First-principles data

optB88-vdW//rev-vdW-DF2 gives Ir(CH$_2$CHCHCH$_2$)(ads) → Ir(ads) + CH$_2$CHCHCH$_2$(ads) on Ir(111) (remark: this method puts whole depositions too far uphill) a reaction energy at infinite separation of the adsorbed species of 0.46 eV.
HSE06 on r2SCAN geometries gives an O atom (bonded to 1 In, 1 Ga and 2 Zn; 2.71 Å from the defect) at an O vacancy (charge 0; the missing O was bonded to 1 In, 1 Ga and 1 Zn; nearest metals Zn at 1.4 Å, Ga at 1.7 Å, In at 1.9 Å, Zn at 2.8 Å and Zn at 3.4 Å) in a-InGaZnO$_4$ (low density, 5.53 g/cc) (remark: such values missed their lab check; a learned potential made the glass) a nuclear quadrupole coupling constant C_Q of ¹⁷O of -3.11 MHz.